First-principles data

crystal  symmetry  functional  VB1–VB2 splitting [eV]
BaSrCdAsP  Cmc2_1, no. 36  r²SCAN+rVV10  0.03
BaSr2MgSe4  Cmcm, no. 63  r²SCAN+rVV10  0.04
Na2LiVO4  Pmn2_1, no. 31  r²SCAN  0.00
Li3Mg2TaO6  C2/m, no. 12  r²SCAN  0.02
Fr2RbTaPo4  I-42m, no. 121  r²SCAN+rVV10  0.00
LiCa2BiSe4  P2/m, no. 10  r²SCAN+rVV10  0.00
LiBa2AgO4  P4/mmm  r²SCAN  0.31
KAgYBr5  C2/c  r²SCAN+rVV10  0.06
ordered Cs0.5Li0.5F  C2/c, no. 15  r²SCAN  0.00
K2PtCl3F  Amm2  r²SCAN+rVV10  0.15
indium oxide  R-3, no. 148  r²SCAN  0.00
FrKH2  R-3m, no. 166  r²SCAN+rVV10  1.98